First-principles data

amorphous InGaZnO4 of low density (5.24 g/cm³), O atom (bonded to 3 In and 1 Zn; 3.58 Å from the defect) at interstitial H (charge -1; as H on metal; nearest metals In at 1.8 Å, In at 2.9 Å, Zn at 3.3 Å, In at 3.4 Å and Zn at 3.5 Å) by DFT-r2SCAN (remark: not checked against measurements; a learned potential made the glass; usually not the lowest form at this charge; without the cell's charged background, about 0.2 eV higher per unit of positive charge; with the core hole its sign may differ) -> initial-state O 1s binding energy relative to the average for oxygen in the defect-free film -0.18 eV, defect-induced initial-state shift in the O 1s binding energy of the same atom -0.18 eV